| compound | symmetry | theory | volume [A^3/atom] |
|---|---|---|---|
| AgKF5 | C2/m | r2SCAN+D3(BJ) | 14.3 |
| AuBa2Se | Cmcm | r2SCAN meta-GGA | 35.6 |
| Bi3Cd2Sr4Sb | Cm | DFT (PBEsol) | 33.7 |
| K3RbCdP2 | R3m | PET-OMat-S (machine-learned potential) | 38.1 |
| half-Heusler RuHfSb | - | PET-OMat-S (machine-learned potential) | 21.0 |
| SnAu4GeSb2 | Imma | HISS | 22.0 |
| AlIrO4 | Cmmm | DFT (PBEsol) | 9.8 |
| Y3NiZn2Al3 | P-62m | r2SCAN meta-GGA | 19.5 |
| Ba3Au3In6SiGe2 | Fmm2 | DFT (PBEsol) | 24.9 |
| Ti3Rh6Sn2Ge | Immm | optB88-vdW | 15.4 |
| MoW5V6 | Immm | r2SCAN meta-GGA | 14.4 |
| Hf3Si2 | P4/mbm | r2SCAN meta-GGA | 17.9 |